Computed values

At the ωB97M-V//PBE0-D3(BJ) level, the gas-phase reaction CaEt2 → CaHEt + C2H4 (remark: not checked against measurements; the saddle lies below the separated products) shows an activation enthalpy at 298 K (one step) of 73.6 kJ/mol, a Gibbs energy of activation at 298 K and 1 bar (one step) of 74 kJ/mol, a Gibbs energy of activation at 500 K and 1 bar (one step) of 74 kJ/mol and a Gibbs energy of activation at 700 K and 1 bar (one step) of 74 kJ/mol.

According to LDA, La,Ge-codoped polar orthorhombic (Pca2_1) Hf0.5Zr0.5O2 with La on 12.5% and Ge on 6.25% of the cation sites and compensating vacancies on 3.12% of the O sites (zero external stress, random alloy modelled by one Hf13Zr13La4Ge2O62 SQS) (remark: the polar phase is strongly distorted) has a mean static permittivity (at fixed strain) of 24.7, a static permittivity along the long axis a (at fixed strain) of 22.5, a static permittivity along b (at fixed strain) of 25.8 and a static permittivity along the polar axis c (at fixed strain) of 25.9.

At the rev-vdW-DF2 level, Cl-adatom-covered C49-TiSi2(021) (Si-terminated, axes a < c < b) (lateral cell area: 1.36 nm²) (remark: not checked against measurements; the surface itself rearranges; at best metastable in rev-vdW-DF2; lies above a mixture of thinner and denser layers in rev-vdW-DF2; may be far too high, as forms that rebuild the surface were set aside) shows a mean formation energy per adsorbate (11.8 per nm², against Cl2(g)) of -1.77 eV.

According to optB88-vdW//rev-vdW-DF2, the reaction Ir(EtCp)(cod)* → Ir(cyclo[CCH2CH2CHCHCH2CH2CH])(EtCp)* + H* on Ir(111) precovered with 1.2 (EtCp) per nm² (1.61 nm² cell, cod: 1,5-cyclooctadiene) (remark: the same calculation in rev-vdW-DF2 missed its lab check on clean surfaces' barriers; any barrier to entering the layer is left out) has an energy of the transition state relative to the gas-phase reactant of -0.85 eV.

According to HSE06 (relaxed in HSE06), the V_O-2H complex in a-InGaZnO with In:Ga:Zn = 1:1:2 (mean value over the sites) (remark: a learned potential made the glass; not checked against measurements; the RPA puts such levels lower in energy) has a transition level below conduction band (+2/0) of -0.33 eV and a transition level below conduction band (+2/0, after any downhill hop at each charge) of -0.24 eV.

At the r²SCAN+rVV10 level, one HCl molecule in amorphous SiO2 of low density (at one cell's bottleneck, in a ring of 8 Si and 8 O atoms, centred 2.35 Å from the nearest atom of the undisturbed glass, closest contact H to O 1.83 Å, at the transition state) (remark: the glass is a bond-switching model; the top is approximate, as no saddle converged) shows a Bader charge of the molecule of 0.01 e, a bond length in the molecule of 1.291 Å, a largest displacement of an atom of the glass of 0.44 Å and a strain energy of the glass of 0.50 eV.

At the a collision-limit estimate on CCSD(T)//PBE0-D3(BJ) level, the gas-phase reaction AsMe2(OEt) → AsMe2 + OEt (remark: not checked against measurements) shows a log10 of an upper bound on the high-pressure rate constant in s⁻¹ (200 °C) of -13.9, a log10 of an upper bound on the high-pressure rate constant in s⁻¹ (300 °C) of -8.0 and a log10 of an upper bound on the high-pressure rate constant in s⁻¹ (400 °C) of -3.9.

At the ωB97M-V//ωB97X-D3(BJ) level, the gas-phase dissociative ionization e⁻ + CrOBr → CrO + Br⁺ + 2 e⁻ (remark: not checked against measurements) shows a thermochemical threshold energy at 0 K of 15.36 eV.

At the r²SCAN level, an O atom (bonded to 1 In, 1 Ga and 1 Zn; 2.85 Å from the defect) at an O vacancy holding one H (charge +1; as H on metal; the missing O was bonded to 2 In and 2 Zn; nearest metals Zn at 1.8 Å, Zn at 1.8 Å, In at 2.6 Å, In at 2.7 Å and Ga at 2.8 Å) in amorphous InGaZnO4 quenched at 270 K/ps (remark: such values missed their lab check; a learned potential made the glass; the sign means little, as η is near 1) shows a quadrupole coupling C_Q of ¹⁷O of -5.56 MHz and a field-gradient asymmetry η of 0.92.

According to PBEsol with spin-orbit coupling, single-layer In2S3 with an α-In2Se3-type structure (relaxed from a polar start, fourfold metal below and sixfold above) (remark: not checked against measurements; another form is lower than the polar one) has a valence band maximum relative to the vacuum above (at 0.29 of the way from Γ to M) of -7.021 eV and a conduction band minimum relative to the vacuum above (at Γ) of -5.844 eV.

At the HSE06 on r²SCAN geometries level, 3C-SiC (F-43m) with N on 3.7% of the C sites (1.8×10²¹ cm⁻³) (periodic array of neutral dopants, at the undoped r2SCAN lattice, no spin-orbit coupling) (remark: not checked against measurements) shows a number of free electrons per dopant of 1 and a calculated band gap of the undoped host of 2.224 eV.

According to GGA-PBEsol, the Σ51 [1-10] symmetrical tilt boundary on the (551) plane in f.c.c. rhodium (remark: not checked against measurements) has a work of separation of 4.25 J/m².